Calculated properties

Calculations on the Pt_Si–F_i center in diamond cubic Si in Fd-3m (charge 0, spin 1/2, about Cs symmetry, nucleus: Pt with 4 Si at 2.25 to 2.35 Å, part of the defect and with the most spin) with HSE06 hybrid DFT (remark: sensitive to the k-mesh) yield a net spin on the atom (in its Voronoi cell) of 0.203 electrons, a net s spin on the atom (in its PAW sphere) of -0.003 electrons, a net p spin on the atom (in its PAW sphere) of 0.028 electrons and a net d spin on the atom (in its PAW sphere) of 0.048 electrons. With r2SCAN on HSE06 geometries, we obtain for a Co_i center in 4H-SiC in P6_3mc (4H polytype, charge 0, spin 1/2, about Cs symmetry, nucleus: C with 4 Si at 1.82 to 1.99 Å and 1 Co at 1.98 Å, 1.98 Å from the atom with the most spin, mean of 2 alike) (remark: this charge is never the stable one) a net spin on the atom (in its Voronoi cell) of 0.072 electrons. With DD-PBE0 on HSE06 geometries, we obtain for the Ti_Si–H_i center in β-Si3N4 (charge 0, spin 1/2, about Cs symmetry, nucleus: Ti with 5 N at 1.91 to 2.54 Å and 1 H at 2.32 Å, part of the defect and with the most spin) a net spin on the atom (in its Voronoi cell) of 0.860 electrons. With PBEsol on HSE06 geometries, we obtain for a V_As center in zinc blende GaAs in F-43m (charge 0, spin 1/2, about Cs symmetry, nucleus: As with 4 Ga at 2.44 to 2.48 Å, 2.48 Å from the atom with the most spin, mean of 2 alike) (remark: this charge is never the stable one) a net spin on the atom (in its Voronoi cell) of 0.056 electrons. Calculations on an Al_Si center in α-quartz SiO2 in P3_221 (charge 0, spin 1/2, about C1 symmetry, nucleus: Si with 4 O at 1.60 to 1.62 Å, 3.99 Å from the atom with the most spin) with HSE06 hybrid DFT (remark: HSE06, which gave the structure, may spread the hole too far) yield a net spin on the atom (in its Voronoi cell) of -0.001 electrons, a net s spin on the atom (in its PAW sphere) of -0.001 electrons, a net p spin on the atom (in its PAW sphere) of -0.001 electrons and a net d spin on the atom (in its PAW sphere) of 0.001 electrons. Calculations on the C_O–N_O center in baddeleyite-type HfO2 (charge 0, spin 1/2, on the O site with 4 Hf at a mean 2.20 Å and the O site with 3 Hf at a mean 2.08 Å, about C1 symmetry, nucleus: Hf with 6 O at 2.05 to 2.25 Å and 1 N at 2.55 Å, 3.87 Å from the atom with the most spin) with DD-PBE0 on HSE06 geometries (remark: this charge is never the stable one) yield a net spin on the atom (in its Voronoi cell) of 0.016 electrons. Calculations on a Cu_Hf center in ZrHfO4 in Pc (polar orthorhombic phase, Hf and Zr in alternate (001) planes, charge +2, spin 3/2, about C1 symmetry, nucleus: Cu with 4 O at 1.80 to 1.87 Å, part of the defect, 2.78 Å from the atom with the most spin) with r2SCAN on HSE06 geometries (remark: a lower, rearranged state exists) yield a net spin on the atom (in its Voronoi cell) of 0.009 electrons. With r2SCAN on HSE06 geometries, we obtain for a Mg_C center in diamond (C) (charge -1, spin 1/2, about C3v symmetry, nucleus: C with 4 C at 1.52 to 1.54 Å, 3.68 Å from the atom with the most spin, mean of 3 alike) a net spin on the atom (in its Voronoi cell) of 0.010 electrons. With HSE06 hybrid DFT, we obtain for an O_P center in zinc blende GaP (charge 0, spin 1/2, about C3v symmetry, nucleus: P with 4 Ga at 2.36 Å, 5.95 Å from the atom with the most spin, mean of 3 alike) a net spin on the atom (in its Voronoi cell) of 0.016 electrons, a net s spin on the atom (in its PAW sphere) of 0.003 electrons and a net p spin on the atom (in its PAW sphere) of 0.007 electrons. With PBEsol on HSE06 geometries, we obtain for a V_Zn center in wurtzite ZnO (charge +1, spin 3/2, about C3v symmetry, nucleus: Zn with 4 O at 1.96 to 1.98 Å, 4.84 Å from the atom with the most spin, mean of 6 alike) a net spin on the atom (in its Voronoi cell) of 0.005 electrons. With HSE06 hybrid DFT, we obtain for a Fe_Si center in sinoite (Si2N2O) (charge +1, spin 3/2, about C1 symmetry, nucleus: Fe with 1 O at 1.74 Å and 3 N at 1.79 to 1.80 Å, part of the defect and with the most spin) (remark: the ground state is unsure) a net spin on the atom (in its Voronoi cell) of 3.036 electrons, a net s spin on the atom (in its PAW sphere) of 0.016 electrons, a net p spin on the atom (in its PAW sphere) of 0.045 electrons and a net d spin on the atom (in its PAW sphere) of 2.917 electrons. Calculations on the Si_Al–V_O center in alpha-Al2O3 in R-3c (charge 0, spin 1/2, about C1 symmetry, nucleus: Si with 3 O at 1.78 to 1.93 Å, part of the defect and with the most spin) with HSE06 hybrid DFT (remark: this charge is never the stable one) yield a net spin on the atom (in its Voronoi cell) of 0.251 electrons, a net s spin on the atom (in its PAW sphere) of 0.173 electrons and a net p spin on the atom (in its PAW sphere) of 0.040 electrons. With PBEsol on HSE06 geometries, we obtain for a V_Ge center in zinc blende SiGe in F-43m (an ordered alloy, charge -1, spin 1/2, about Cs symmetry, nucleus: Si with 4 Ge at 2.40 to 2.43 Å, 7.52 Å from the atom with the most spin) (remark: a lower, rearranged state exists; the state is in doubt; the ground state is unsure) a net spin on the atom (in its Voronoi cell) of 0.031 electrons. Calculations on a Fe_Sn center in rutile SnO2 (charge 0, spin 2, about D2h symmetry, nucleus: Sn with 6 O at 2.05 to 2.12 Å, 3.7 Å from the atom with the most spin, mean of 4 alike) with PBEsol on HSE06 geometries yield a net spin on the atom (in its Voronoi cell) of 0.002 electrons.